Calculated properties

Sc4Rh3Au (P4/mmm) | DFT (r2SCAN) | abs. cross section per particle volume (small sphere in water, 400–700 nm) 24 μm²/μm³ | abs. cross section per particle volume (small sphere in water, 700–1350 nm) 5.5 μm²/μm³
U2Co3Ge (No. 194) | DFT (r2SCAN) | abs. cross section per particle volume (small sphere in water, 400–700 nm) 9.6 μm²/μm³ | abs. cross section per particle volume (small sphere in water, 700–1350 nm) 2.8 μm²/μm³
Ta4CrMn3 (No. 123) | DFT (r2SCAN) | abs. cross section per particle volume (small sphere in water, 400–700 nm) 7.4 μm²/μm³ | abs. cross section per particle volume (small sphere in water, 700–1350 nm) 3.5 μm²/μm³
Hf3Mn2Ni (P4/mmm) | DFT (r2SCAN) | abs. cross section per particle volume (small sphere in water, 400–700 nm) 11 μm²/μm³ | abs. cross section per particle volume (small sphere in water, 700–1350 nm) 4.7 μm²/μm³
Y3Pt12Zn (No. 123) | DFT (r2SCAN) | abs. cross section per particle volume (small sphere in water, 400–700 nm) 9.2 μm²/μm³ | abs. cross section per particle volume (small sphere in water, 700–1350 nm) 5.7 μm²/μm³
ordered Ba0.5Ca0.5Zn (No. 123) | DFT (r2SCAN) | abs. cross section per particle volume (small sphere in water, 400–700 nm) 35 μm²/μm³ | abs. cross section per particle volume (small sphere in water, 700–1350 nm) 6.9 μm²/μm³
La2IrPd3Al4 (No. 115) | DFT (r2SCAN) | abs. cross section per particle volume (small sphere in water, 400–700 nm) 26 μm²/μm³ | abs. cross section per particle volume (small sphere in water, 700–1350 nm) 5.4 μm²/μm³
NbCuIn (No. 107) | DFT (r2SCAN) | abs. cross section per particle volume (small sphere in water, 400–700 nm) 10 μm²/μm³ | abs. cross section per particle volume (small sphere in water, 700–1350 nm) 5.8 μm²/μm³